Calculated properties

The model's 5 In atoms bonded to two As and two O in the In0.5Ga0.5As in a stack of Al₂O₃ on the cation-terminated (001) face of In₀.₅Ga₀.₅As was studied in PBEsol on HSE06 geometries (remark: atoms' shifts narrowly missed their lab check; one small model of the interface; the alloy is an ordered stand-in), where its average In 3d binding-energy shift in the initial-state approximation, referenced to the mean of the indium atoms inside the In₀.₅Ga₀.₅As equals -0.08 eV, its minimum In 3d binding-energy shift in the initial-state approximation, referenced to the mean line inside the In₀.₅Ga₀.₅As equals -0.22 eV and its top of the range of initial-state In 3d core-level shifts referenced to the average line inside the In₀.₅Ga₀.₅As equals 0.10 eV.